We ran SevenNet-l3i5 (machine-learned potential) on TaNbCo3Ag in R3m (on the lattice of TaNbCo3Cu) and found that its lowest optical phonon at the zone centre (negative if imaginary) is -46.26 cm⁻¹.
We ran LDA on BiSeBr in P21/m (+1.12% shear strain between [010] and [100]) and found that its lowest optical phonon at the zone centre (negative if imaginary) is 28.94 cm⁻¹.